Calculated properties

TM gives Sc4NSe3 (Cmmm) an average volume per atom of 17.9 A^3/atom. r²SCAN gives the magnesium cadmium oxide Mg₂CdO₃ (Cmcm) (constrained to the Mg₂ZnO₃ lattice) an avg. NN distance rNN of 2.010 Å and a mean distance d_avg of the 6 nearest atoms from the Cd site of 2.170 Å. r²SCAN gives YScAuAg (P4mm) a DOS within ~0.2 eV of EF of 0.630 states/eV per atom, a Fermi velocity averaged over the Fermi surface of 5.001 10⁵ m/s, a free-carrier plasma energy averaged over all directions of 4.682 eV, a free-carrier plasma energy in the ab plane of 5.120 eV, a ħω_p,c of 3.652 eV and a product of resistivity and electron mean free path, averaged over directions of 12.59 10⁻¹⁶ Ω m². r2SCAN+D3(BJ) predicts that Pt₅Se₆Te₄ (P3m1) (pressurized to 2 GPa) (remark: without LO-TO splitting) has a top zone-centre optical mode of 212 cm^-1.